r²SCAN run on BaCrS3 (P63/mmc), (10-10) surface, 17.1 Å film finished: net magnetic moment μ = 0.4 μB/atom
vdW-DF-cx run on Ni₅Mn (Cmmm), (1 0 0) face, film thickness 3.5 Å finished: net magnetic moment μ = 1.2 μB/atom